Simulation summary

Crystal  Case  Functional  Remark  Result
scission of surface-bound CHCHCCCHC into surface-bound CHCHC and CCHC on Ir(211)  -  harmonic transition-state theory on rev-vdW-DF2  this method missed its lab check on barriers  log10 k_f(200 °C) in s⁻¹ -1.0; log10 k_f(300 °C) in s⁻¹ 1.5; log10 k_f(400 °C) in s⁻¹ 3.2; log10 of the reverse rate constant in s⁻¹ at 300 °C, per site at unit coverages -2.6
the reaction Ti(N(CH3)2)3(Cp)* → Ti(cyclo[CCHCHCHCH])(N(CH3)2)3* + H* on Al-terminated Al3Ti(110)  -  harmonic transition-state theory on RPBE//rev-vdW-DF2  the reactant is unbound in this method, so this means little  log10 k_f(200 °C) in s⁻¹ -4.7; log10 k_f(300 °C) in s⁻¹ -1.7; log10 k_f(400 °C) in s⁻¹ 0.4
dissociation of adsorbed SiBr2Cl into SiBrCl* and Br* on Si-terminated TaSi2(10-12)  -  harmonic transition-state theory on r2SCAN+rVV10//rev-vdW-DF2  the same calculation in rev-vdW-DF2 missed its lab check on barriers  log10 k_f(200 °C) in s⁻¹ 10.7; log10 k_f(300 °C) in s⁻¹ 11.1; log10 k_f(400 °C) in s⁻¹ 11.3; log10 of the reverse rate constant in s⁻¹ at 300 °C, per site at unit coverages 7.2
ε-TaN(10-11) surface reaction N2H4(ad) + Br(ad) → NH2NH(ad) + HBr(ad) (N termination)  -  harmonic transition-state theory on optB88-vdW//rev-vdW-DF2  the same calculation in rev-vdW-DF2 missed its lab check on barriers  common logarithm of the rate constant of the forward reaction in s⁻¹ per site, at 200 °C and unit coverages -4.9; common logarithm of the rate constant of the forward reaction in s⁻¹ per site, at 300 °C and unit coverages -1.7; common logarithm of the rate constant of the forward reaction in s⁻¹ per site, at 400 °C and unit coverages 0.6; log10 of the reverse rate constant in s⁻¹ at 300 °C, per site at unit coverages 7.9
reaction Rh(CH2CHCH2)* + O* → Rh* + CH2CHCH2O* on Rh(111)  -  harmonic transition-state theory on RPBE//rev-vdW-DF2  the saddle is only one stage's, and another may be higher; DFT didn't follow the whole path  common logarithm of the rate constant of the forward reaction in s⁻¹ per site, at 200 °C and unit coverages -9.9; common logarithm of the rate constant of the forward reaction in s⁻¹ per site, at 300 °C and unit coverages -6.1; common logarithm of the rate constant of the forward reaction in s⁻¹ per site, at 400 °C and unit coverages -3.4; log10 of the reverse rate constant in s⁻¹ at 300 °C, per site at unit coverages 6.0
CH3CN(a) → CH2CN(a) + H(a) on the Cu(111) facet  -  harmonic transition-state theory on r2SCAN+rVV10//rev-vdW-DF2  the same calculation in rev-vdW-DF2 missed its lab check on barriers  log10 k_f(200 °C) in s⁻¹ 1.2; log10 k_f(300 °C) in s⁻¹ 3.2; log10 k_f(400 °C) in s⁻¹ 4.5; log10 of the reverse rate constant in s⁻¹ at 300 °C, per site at unit coverages 6.0; base-10 logarithm of the reactive sticking coefficient at 300 °C -6.6
the reaction CH3CC* → CH2CC* + H* on Mo(110)  -  harmonic transition-state theory on RPBE//rev-vdW-DF2  -  log10 k_f(200 °C) in s⁻¹ 5.4; log10 k_f(300 °C) in s⁻¹ 6.7; log10 k_f(400 °C) in s⁻¹ 7.6; log10 of the reverse rate constant in s⁻¹ at 300 °C, per site at unit coverages 8.1
the reaction Ru(C2H5)Cp(CO)2* → Ru(C2H4)Cp(CO)2* + H* on Ru(10-15)  -  harmonic transition-state theory on optB88-vdW//rev-vdW-DF2  the same calculation in rev-vdW-DF2 missed its lab check on barriers  log10 k_f(200 °C) in s⁻¹ 0.5; log10 k_f(300 °C) in s⁻¹ 2.6; log10 k_f(400 °C) in s⁻¹ 4.0; log10 of the reverse rate constant in s⁻¹ at 300 °C, per site at unit coverages -10.3; base-10 logarithm of the reactive sticking coefficient at 300 °C 0.0
reaction H2* → 2 H* on Mo/N-terminated β-Mo2N(001)  -  harmonic transition-state theory on RPBE//rev-vdW-DF2  -  log10 k_f(200 °C) in s⁻¹ 12.4; log10 k_f(300 °C) in s⁻¹ 12.6; log10 k_f(400 °C) in s⁻¹ 12.7; log10 of the reverse rate constant in s⁻¹ at 300 °C, per site at unit coverages 8.9; base-10 logarithm of the reactive sticking coefficient at 300 °C -0.4
the reaction Al(acac)(CH3)* → Al(acac)* + CH3* on Al-terminated θ-CuAl2(001) precovered with 10.9 O per nm²  1.46 nm² cell, acac: acetylacetonate  harmonic transition-state theory on RPBE//rev-vdW-DF2  the surface itself rearranges; the layer rearranges into a lower form than its reference; the layer has a lower arrangement that the search missed; the barrier may be too high, as the path starts above the reactants' lowest state; counts from the reactant's rearranged layer; the top may be too high, as its layer is in a higher form than the reactant's; may include a further rebuilding of the surface; the path may rise further; only an estimate, as no saddle converged  log10 k_f(200 °C) in s⁻¹ -23.1; log10 k_f(300 °C) in s⁻¹ -17.3; log10 k_f(400 °C) in s⁻¹ -13.3
reaction Ti(CH3CH(CH2)CH3)(CH3)Cl2* + H* → Ti(CH3)Cl2* + CH3CH(CH3)CH3* on Al-terminated γ-TiAl(110)  -  harmonic transition-state theory on optB88-vdW//rev-vdW-DF2  the same calculation in rev-vdW-DF2 missed its lab check on barriers; a much lower path may exist  common logarithm of the rate constant of the forward reaction in s⁻¹ per site, at 200 °C and unit coverages -0.5; common logarithm of the rate constant of the forward reaction in s⁻¹ per site, at 300 °C and unit coverages 2.0; common logarithm of the rate constant of the forward reaction in s⁻¹ per site, at 400 °C and unit coverages 3.8; log10 of the reverse rate constant in s⁻¹ at 300 °C, per site at unit coverages 0.9
the reaction Ti(CH3)Cl* → Ti(CH3)* + Cl* on Si-terminated C49-TiSi2(021) (axes a < c < b)  -  harmonic transition-state theory on RPBE//rev-vdW-DF2  -  log10 k_f(200 °C) in s⁻¹ 7.2; log10 k_f(300 °C) in s⁻¹ 8.3; log10 k_f(400 °C) in s⁻¹ 9.0; log10 of the reverse rate constant in s⁻¹ at 300 °C, per site at unit coverages 11.9